First-principles data

Calculations on Ge5Si3 (space group P3m1) with PW91 yield a volume of 23 Å³/atom.